Simulation summary

At the DFT (LDA) level, CCuNO (Cmcm, no. 63) shows a formation energy per atom of 0.2 eV per atom.
At the BLYP level, H<sub>6</sub>Mg<sub>2</sub>Ru (Fm-3m, no. 225) shows a static dielectric constant ε<sub>0</sub> of 26.
At the TM level, Ir3In2Al (P4/mmm) (+3.6% biaxial strain in the (001) plane) shows a near-Fermi-level density of states (DOS, window half-width ≈ 0.2 eV) of 0.338 states/eV per atom, an E<sub>strained</sub> − E<sub>unstrained</sub> of 28.71 meV per atom and an avg. in-plane stress (+ = tension) of 6.847 GPa.
At the DFT-PBEsol level, ordered Cs<sub>0.25</sub>K<sub>0.5</sub>Li<sub>0.25</sub>Cl (Cmmm, no. 65) shows a bulk modulus B of 19 GPa.
According to PET-OMAD-S (machine-learned potential), MgSnBi2 (I-42d) has a minimum optical phonon frequency ω<sub>min</sub> at the Γ point (imaginary modes negative) of 24.04 1/cm.
At the DFT (r2SCAN) level, Lu<sub>2</sub>O<sub>5</sub>Si (I4<sub>1</sub>/amd, no. 141) (remark: doubtful) shows a lattice thermal conductivity in the c direction at 300 K of 4.931 W/(m·K). In the lab, Lu2O5Si (monoclinic C, C2/c) shows a thermal conductivity of 5.3 W/(m K) (single crystal).
According to TM, rhombohedral BiAlO3 (R3c) (+0.8% biaxial strain in the (11-20) plane) has a calculated smallest direct gap of 2.855 eV.
According to DFT (r2SCAN), Nb<sub>2</sub>Pt<sub>3</sub>Ru<sub>6</sub>Ta (C2/m, no. 12) has a calculated band gap of 0.0 eV.
According to PET-MAD-S 1.6 (machine-learned potential), AsCa<sub>2</sub>Cd<sub>2</sub>ClS<sub>2</sub> (Imm2, no. 44) has a V/N of 24 Å3/atom.
At the PET-OMAD-S (machine-learned potential) level, Ba<sub>3</sub>Cu<sub>6</sub>MgZn<sub>2</sub> (C2/m, no. 12) shows a G<sub>H</sub> of 15.59 GPa, an E<sub>Hill</sub> of 41.74 GPa, an ω<sub>max</sub>(Γ) of the simulation cell of 307.5 1/cm, an E<sub>mix</sub> (ref. BaMgCu<sub>2</sub> and BaZnCu<sub>2</sub>, both R-3m) of 6.305 meV per atom, a VRH Poisson's ratio of 0.339 and a longitudinal wave velocity of the polycrystalline aggregate of 3.304 km s⁻¹.
At the HSE12s level, PW<sub>2</sub> (I4/mcm, no. 140) (on the lattice of W2B) (remark: without LO-TO splitting) shows a highest-frequency Γ mode without LO–TO splitting of 523 1/cm.
According to GW (G₀W₀@HSE06), BaSe (P63/mmc) has a calculated smallest direct gap of 3.523 eV. In experiments on BaSe (NaCl structure, Fm-3m), the smallest direct gap is 3.66 eV (2 K, at X).